Within PBE0-D3(BJ)//ωB97X-D3(BJ), gaseous ZnMe(nBu) (name: butyl(methyl)zinc) (remark: not checked against measurements) is found to have an adiabatic ionization energy of 8.12 eV. Within B2GP-PLYP-D3(BJ)//ωB97X-D3(BJ), gaseous AlEtCl (name: chloro(ethyl)aluminium) is found to have an adiabatic ionization energy of 6.81 eV. gaseous In(SMe) (name: (methanethiolato)indium) was studied in ωB97M-V//ωB97X-D3(BJ) (remark: not checked against measurements), where its adiabatic ionization energy equals 7.86 eV. Within B2GP-PLYP-D3(BJ)//ωB97X-D3(BJ), gaseous TeCl(OiPr) (name: chloro(isopropoxo)tellurium) (remark: not checked against measurements; the ion is at best metastable) is found to have an adiabatic ionization energy of 8.05 eV. gaseous BMe2(NSi2H6) (name: (disilylamino)dimethylborane) was studied in r²SCAN-D4//ωB97X-D3(BJ) (remark: not checked against measurements), where its adiabatic ionization energy equals 8.60 eV. gaseous CrBr4 (name: chromium tetrabromide) was studied in B2GP-PLYP-D3(BJ)//ωB97X-D3(BJ) (remark: not checked against measurements; spin-contaminated; a ground state's spin is unsure), where its adiabatic ionization energy equals 9.61 eV. Within B2GP-PLYP-D3(BJ)//ωB97X-D3(BJ), gaseous CFCl2Br (name: bromodichlorofluoromethane) (remark: not checked against measurements) is found to have a first adiabatic ionization energy (cation fragmented but still loosely held together) of 10.38 eV and an AEA of 1.26 eV. Within r²SCAN-D4//ωB97X-D3(BJ), gaseous HtBu-amd (name: N,N'-di-tert-butylacetamidine) is found to have an adiabatic ionization energy of 7.09 eV. gaseous PbF4 (name: lead tetrafluoride) was studied in B2GP-PLYP-D3(BJ)//ωB97X-D3(BJ) (remark: not checked against measurements), where its adiabatic ionization energy equals 13.74 eV, its vertical electron affinity EA_v equals 3.31 eV, its AEA equals 4.12 eV and its VDE of the anion equals 4.82 eV. gaseous SiH (name: silylidyne radical) was studied in PBE0-D3(BJ)//ωB97X-D3(BJ), where its adiabatic ionization energy equals 8.08 eV. Within ωB97M-V//ωB97X-D3(BJ), gaseous InCl(NEt2) (name: chloro(diethylamido)indium) (remark: not checked against measurements; the ion is at best metastable) is found to have an adiabatic ionization energy of 6.91 eV. gaseous MoCl4(NEtMe) (name: tetrachloro(ethylmethylamido)molybdenum) was studied in PBE0-D3(BJ)//ωB97X-D3(BJ) (remark: not checked against measurements; the ion is at best metastable), where its adiabatic ionization energy equals 8.20 eV.